DFT results

1. Ge3≡Ge• dangling bond near the GeO$_{2}$/Ge(001) interface, 1.5 Å into the Ge from interface 2, total charge 0, reaction: Ge• + H2O → Ge-OH + H: r2SCAN (remark: one path at one site in one model; the released atom ends up bonded, not free; an end point may not be fully relaxed; more than one step, with one saddle converged; the path dips below its end; only H's modes are counted; not checked against measurements) zero-point energy contribution to the forward reaction barrier for hydrogen (¹H) -0.188 eV, ZPE(TS) − ZPE(initial state), D isotope -0.133 eV, ZPE correction to the reverse activation energy (H) -0.061 eV, change in reverse barrier height due to zero-point energy, D case -0.043 eV, zero-point energy contribution to ΔE of reaction, with hydrogen -0.126 eV, reaction ZPE change, products minus reactants, with D -0.089 eV
2. a regular Si-O bond near the interface of nitrided SiO2 on Si(001), 0.9 Å into the amorphous SiO2 from interface 1, total charge 0, reaction: among the atoms of Si-O + H2, a step that breaks H-H and forms Si-H and O-H: r2SCAN (remark: one path at one site in one model; a more direct path may be much lower; a higher saddle may be missing; only H's modes are counted, with one too many at the saddle; not checked against measurements) zero-point energy contribution to the forward reaction barrier for hydrogen (¹H) 0.224 eV, ZPE(TS) − ZPE(initial state), D isotope 0.158 eV, ZPE correction to the reverse activation energy (H) -0.013 eV, change in reverse barrier height due to zero-point energy, D case -0.009 eV, zero-point energy contribution to ΔE of reaction, with hydrogen 0.237 eV, reaction ZPE change, products minus reactants, with D 0.167 eV
3. O vacancy near the amorphous HfO$_{2}$/amorphous In$_{2}$O$_{3}$ interface, 5.5 Å into the amorphous HfO2 from interface 2, total charge +1, reaction: H in the O vacancy → the vacancy + H on a nearby anion: r2SCAN (remark: one path at one site in one model; may include a change elsewhere in the stack; only H's modes are counted; not checked against measurements) zero-point energy contribution to the forward reaction barrier for hydrogen (¹H) -0.068 eV, ZPE(TS) − ZPE(initial state), D isotope -0.048 eV, ZPE correction to the reverse activation energy (H) -0.201 eV, change in reverse barrier height due to zero-point energy, D case -0.142 eV, zero-point energy contribution to ΔE of reaction, with hydrogen 0.133 eV, reaction ZPE change, products minus reactants, with D 0.094 eV
4. regular hafnium-oxygen bond near the interface of amorphous HfO$_{2}$ on amorphous In$_{3}$GaZn$_{2}$O$_{8}$, 1.7 Å into the amorphous HfO2 from interface 1, total charge 0, reaction: among the atoms of Hf-O + H2, a step that breaks Zn-O and H-H and forms In-H, Zn-O and O-H: r2SCAN (remark: one path at one site in one model; a more direct path may be much lower; only H's modes are counted; not checked against measurements) zero-point energy contribution to the forward reaction barrier for hydrogen (¹H) -0.035 eV, ZPE(TS) − ZPE(initial state), D isotope -0.025 eV, ZPE correction to the reverse activation energy (H) -0.091 eV, change in reverse barrier height due to zero-point energy, D case -0.064 eV, zero-point energy contribution to ΔE of reaction, with hydrogen 0.056 eV, reaction ZPE change, products minus reactants, with D 0.039 eV
5. first-layer C_Si antisite with one dangling bond and three C nearest neighbors close to the SiO$_{2}$ interface on the polar surfaces of 4H-SiC (model 4), 0.9 Å into the 4H-SiC from interface 1, the Si face, (0001), of 4H-SiC against SiO2, total charge 0, reaction: C• + HF → C-F + H: r2SCAN (remark: one path at one site in one model; only H's modes are counted; not checked against measurements) zero-point energy contribution to the forward reaction barrier for hydrogen (¹H) -0.237 eV, ZPE(TS) − ZPE(initial state), D isotope -0.167 eV, ZPE correction to the reverse activation energy (H) -0.004 eV, change in reverse barrier height due to zero-point energy, D case -0.003 eV, zero-point energy contribution to ΔE of reaction, with hydrogen -0.233 eV, reaction ZPE change, products minus reactants, with D -0.165 eV
6. near-interface Si dangling bond with one O and two Si back-bonds at SiO$_{2}$-covered Si$_{0.75}$Ge$_{0.25}$(001) strained to Si, 0.7 Å into the Si0.75Ge0.25 from interface 2, total charge 0, reaction: Si• + H2 → Si-H + H: r2SCAN (remark: one path at one site in one model; the released atom ends up bonded, not free; only H's modes are counted; the same calculation in HSE06 missed its lab check) zero-point energy contribution to the forward reaction barrier for hydrogen (¹H) -0.130 eV, ZPE(TS) − ZPE(initial state), D isotope -0.092 eV, ZPE correction to the reverse activation energy (H) -0.139 eV, change in reverse barrier height due to zero-point energy, D case -0.098 eV, zero-point energy contribution to ΔE of reaction, with hydrogen 0.009 eV, reaction ZPE change, products minus reactants, with D 0.006 eV
7. a regular In-O bond near the interface of amorphous Al2O3 on bixbyite In2O3(001), 0.3 Å into the amorphous Al2O3 from interface 1, total charge 0, reaction: In-O + H2 → In-H + H-O: r2SCAN (remark: one path at one site in one model; the bonds that change differ from those named; the products have a lower arrangement; only H's modes are counted; not checked against measurements) zero-point energy contribution to the forward reaction barrier for hydrogen (¹H) -0.054 eV, ZPE(TS) − ZPE(initial state), D isotope -0.038 eV, ZPE correction to the reverse activation energy (H) -0.096 eV, change in reverse barrier height due to zero-point energy, D case -0.068 eV, zero-point energy contribution to ΔE of reaction, with hydrogen 0.042 eV, reaction ZPE change, products minus reactants, with D 0.030 eV
8. near-interface V_N, Si$_{3}$N$_{4}$ on the polar faces of Al$_{0.25}$Ga$_{0.75}$N, 3.9 Å into the Al0.25Ga0.75N from interface 1, the metal face, (0001), of Al0.25Ga0.75N against Si3N4, total charge +2, reaction: H in the N vacancy → the vacancy + H on a nearby anion: r2SCAN (remark: one path at one site in one model; the products have a lower arrangement; only H's modes are counted; not checked against measurements) zero-point energy contribution to the forward reaction barrier for hydrogen (¹H) -0.015 eV, ZPE(TS) − ZPE(initial state), D isotope -0.011 eV, ZPE correction to the reverse activation energy (H) -0.168 eV, change in reverse barrier height due to zero-point energy, D case -0.119 eV, zero-point energy contribution to ΔE of reaction, with hydrogen 0.154 eV, reaction ZPE change, products minus reactants, with D 0.109 eV